[r2SCAN meta-GGA] TiTaN₂ [I4₁/amd], hydrogen trapped by the titanium vacancy (remark: not checked against measurements; the real crystal is probably full of vacancies, unlike this ideal one): common logarithm of the vacancy content per matrix atom that puts half of the H in H–vacancy complexes at 100 °C = -13.9, common logarithm of the vacancy content per matrix atom that puts half of the H in H–vacancy complexes at 400 °C = -7.9, common logarithm of the vacancy content per matrix atom that puts half of the H in H–vacancy complexes at 800 °C = -5.1